DFT results

compound & symmetry & system & method & remark & lattice thermal conductivity along b at 300 K by the Boltzmann equation in a learned potential [W/(m K)] & lattice thermal conductivity along c at 300 K by the Boltzmann equation in a learned potential [W/(m K)] \\
\hline
BaSr$_{2}$Y$_{2}$Cu$_{2}$PtO$_{10}$ & Cm & temperature: 300 & Boltzmann equation in PET-OMat, on a structure that the potential relaxed and DFT didn't & without scattering by spins & 1.46 & 1.61 \\